Computed values

r2SCAN+rVV10 gives PuICl in C2/m an E_form of -1.79 eV/atom.
r²SCAN predicts that La5Ti2O12 in C2/m has a volume dependence of the magnetic moment, ∂ln m/∂ln V of 0.36 and a bulk modulus B of 138 GPa.
r²SCAN predicts that BaAu2Ge in I-4m2 has an ε2 at 0.5 eV excluding the intraband (Drude) term of 6.0, an ε2 at 0.75 eV excluding the intraband (Drude) term of 6.0, an ε2 at 1 eV excluding the intraband (Drude) term of 6.5, an ε2 at 1.25 eV excluding the intraband (Drude) term of 7.7, an ε2 at 1.5 eV excluding the intraband (Drude) term of 9.0 and an ε2 at 2 eV excluding the intraband (Drude) term of 18.
HSE06 gives C12H17Cl2N2O3Re in P1 a calculated smallest direct band-gap energy Eg,dir of 2.62 eV, a calculated Eg^SOC of 2.65 eV and a calculated direct gap Eg,dir with spin-orbit coupling included of 2.65 eV.
r²SCAN predicts that ordered MgIn0.5Ga2.5 in Pbam has a nearest-neighbour bond length d(Mg–Ga) of 2.87 Å, a Ga–Ga nearest-neighbor distance of 2.90 Å and a nearest-neighbour bond length d(In–Ga) of 3.01 Å.
r²SCAN gives LaMgOsO6 in P312 a density of states at the Fermi level with spin-orbit coupling of 0.42 per eV per atom and a cohesion energy calculated with SO coupling of 5.63 eV/atom.
r²SCAN gives YVGe in P4/nmm a magnetization of 0.13 T and a Fermi-level spin polarization of 39 %.
r²SCAN gives ScRh6Sn4 in P-6m2 a 400–700 nm absorption cross section per volume of a sphere in water in the small-particle limit of 17 μm²/μm³ and a 700–1350 nm absorption cross section per volume of a sphere in water in the small-particle limit of 4.8 μm²/μm³.
r²SCAN gives NbPd5Zn in P4/mmm a perceptual lightness L* of 83, a CIELAB a* of 2, a CIELAB b* (+ yellow, − blue) of -1 and a C*ab of 2.
r²SCAN gives Ca3Ag2Zn in P4/mmm an E_form of -0.26 eV/atom.
r²SCAN predicts that RbV5S8 in Cm has a bulk modulus K of 65 GPa.
r²SCAN predicts that Sr2CuH6 in I4/mmm has a volume per atom of 11.2 A^3/atom.